NbSn2S6 in C2/m, no. 12 | r2SCAN+D3(BJ) | volume 22.2 Å3/atom
Sr2SnBiO6 in Fm-3m, no. 225 | OFR2 | volume 14.8 Å3/atom
Sc2Pd2Sn in P4/mbm, no. 127 | PBEsol | volume 18.5 Å3/atom
TbZrSb in I4/mmm, no. 139 | PBEsol | volume 24.6 Å3/atom